Calculated properties

S8Sn2TiV (P2/m) by rVV10 -> net magnetization 0.06 μB per atom
Cu4Ni4Ru (I4/mmm) by HSE12s -> net magnetization 0.61 μB per atom